First-principles data

When the reaction O-H* + RuO4 → O-RuO3(OH)* at a full inhibitor layer of butyl(dimethylamino)dimethylsilane (bound by SiMe2(nBu)(NMe2) + H* → SiC6H15* + C2H7N; 2.1 per nm²), less one molecule per cell, on a-SiO₂ with a surface OH coverage of 4.1 per nm² (1.45 nm² supercell) is calculated with optB88-vdW//r2SCAN+rVV10 (remark: not checked against measurements; one patch of a glass that a learned potential made; the slab has a lower form), the transition-state level, with the zero of energy at the separated reactants is 0.94 eV, the activation energy from the adsorbed state is 1.53 eV, the inhibitor-induced shift in transition-state energy (inhibited minus uninhibited surface, each at its best site) is 0.41 eV and the ΔEr for forming the adsorbed products from the non-interacting reactants is 0.80 eV.